Calculated properties

At the optB86b-vdW level, a (100)-oriented Sn$_{3}$TeSe$_{3}$ surface in P2$_{1}$/m (film thickness 8.8 Å) shows a density of states N(E) averaged over approximately E$_{F}$ ± 0.2 eV of 0.318 states/eV per atom.

At the r2SCAN level, a (100)-oriented Fe$_{5}$Co$_{4}$Ge surface in C2/m (film thickness 23.0 Å) shows a density of states N(E) averaged over approximately E$_{F}$ ± 0.2 eV of 0.378 states/eV per atom, a near-E$_{F}$ spin polarization of -22.14 % and a maximum site-projected spin moment of 3.176 μ_B.

According to HSE03, a (100)-oriented La$_{2}$NiGaSi$_{2}$ surface in Imm2 (film thickness 4.1 Å) has a density of states N(E) averaged over approximately E$_{F}$ ± 0.2 eV of 0.631 states/eV per atom.

At the PBEsol level, a (001)-oriented Cu$_{2}$Al surface in Cmcm (film thickness 6.4 Å) shows a density of states N(E) averaged over approximately E$_{F}$ ± 0.2 eV of 0.412 states/eV per atom.